Calculated properties

[HISS] wurtzite GaN (P63mc), Sc on Ga's site next to interstitial F, net spin 0 μB at charge +1 and 1 μB at charge 0 (remark: the same atoms are lower as another defect; a lower electronic state was found; one charge is never the lowest (negative U); one vibration describes it poorly; from an extrapolated curve; such values missed their lab check): Huang Rhys factor (charge 0, from the geometry of charge +1) = 120
[HISS] 4H-SiC (P6_3mc), H interstitial adjacent to a vanadium substitutional on Si, Si(h) site, total magnetization 2 μ_B (q = 0) and 1 μ_B (q = -1), metastable structure at q = 0 (remark: a lower electronic state was found; one vibration describes it poorly; such values missed their lab check): Huang Rhys factor (charge 0, from the geometry of charge -1) = 24, effective phonon energy (charge 0, along the 0/-1 configuration coordinate) = 89 meV, Huang Rhys factor (charge -1, from the geometry of charge 0) = 15, effective phonon energy (charge -1, along the 0/-1 configuration coordinate) = 90 meV
[HISS] alpha-quartz SiO2, O–Zr complex (O_{i}–Zr_{Si}), overall spin moment 0 μB when the defect charge is 0, 1 μB when it is -1 (remark: a lower electronic state was found; one vibration describes it poorly; such values missed their lab check): Huang Rhys factor (charge 0, from the geometry of charge -1) = 86, effective phonon energy (charge 0, along the 0/-1 configuration coordinate) = 36 meV, Huang Rhys factor (charge -1, from the geometry of charge 0) = 110, effective phonon energy (charge -1, along the 0/-1 configuration coordinate) = 47 meV, emission width at 0 K (hole capture at charge -1) = 0.72 eV
[HISS] ZnO, As substitutional on O, overall spin moment 0 μB when the defect charge is +3, 1 μB when it is +2 (remark: it has rearranged away from the named sites; the same atoms are lower as another defect; a lower electronic state was found; one charge is never the lowest (negative U); one vibration describes it poorly; such values missed their lab check): Huang Rhys factor (charge +3, from the geometry of charge +2) = 63, effective phonon energy (charge +3, along the +3/+2 configuration coordinate) = 31 meV, effective phonon energy (charge +2, along the +3/+2 configuration coordinate) = 23 meV
[HISS] monoclinic Ga2O3, O self-interstitial, net magnetization 1 μB (q = -1), 0 μB (q = -2), metastable geometry for q = -2 (remark: one charge is never the lowest (negative U); one vibration describes it poorly; such values missed their lab check): Huang Rhys factor (charge -1, from the geometry of charge -2) = 100, effective phonon energy (charge -1, along the -1/-2 configuration coordinate) = 20 meV, Huang Rhys factor (charge -2, from the geometry of charge -1) = 67, effective phonon energy (charge -2, along the -1/-2 configuration coordinate) = 35 meV
[DD-r2SCAN] monoclinic HfO2 (P21/c), vacancy of Hf next to a vacancy of O, on the O site with 3 Hf neighbours at a mean 2.08 Å, net spin 0 μB at charge 0 and 1 μB at charge -1, in a metastable form at charge 0 (remark: a lower electronic state was found; one charge is never the lowest (negative U); one vibration describes it poorly; such values missed their lab check): Huang Rhys factor (charge 0, from the geometry of charge -1) = 37, effective phonon energy (charge 0, along the 0/-1 configuration coordinate) = 80 meV, Huang Rhys factor (charge -1, from the geometry of charge 0) = 120, effective phonon energy (charge -1, along the 0/-1 configuration coordinate) = 33 meV
[HISS] alpha-Al2O3 (R-3c), F on O's site next to interstitial H, net spin 0 μB at charge +2 and 1 μB at charge +1, in a metastable form at charge +2 (remark: one charge is never the lowest (negative U); the pair isn't bound at some charges; one vibration describes it poorly; such values missed their lab check): Huang Rhys factor (charge +2, from the geometry of charge +1) = 35, effective phonon energy (charge +2, along the +2/+1 configuration coordinate) = 145 meV, effective phonon energy (charge +1, along the +2/+1 configuration coordinate) = 72 meV, emission width at 0 K (hole capture at charge +1) = 0.72 eV
[HISS] monoclinic InGaZnO4 (P2/m), O–Al complex (O_{i}–Al_{Ga}), cation-ordered structure, total magnetic moment 1 μB for q = -1 and 0 μB for q = -2, metastable configuration at q = -2 (remark: one charge is never the lowest (negative U); the pair isn't bound at some charges; one vibration describes it poorly; such values missed their lab check): Huang Rhys factor (charge -1, from the geometry of charge -2) = 63, effective phonon energy (charge -1, along the -1/-2 configuration coordinate) = 22 meV, Huang Rhys factor (charge -2, from the geometry of charge -1) = 57, effective phonon energy (charge -2, along the -1/-2 configuration coordinate) = 35 meV, emission width at 0 K (hole capture at charge -2) = 0.38 eV
[HSE06] GaAs, Cl substitutional on As, overall spin moment 1 μB when the defect charge is +1, 0 μB when it is 0 (remark: one charge is never the lowest (negative U); one vibration describes it poorly; from an extrapolated curve; such values missed their lab check): Huang Rhys factor (charge +1, from the geometry of charge 0) = 100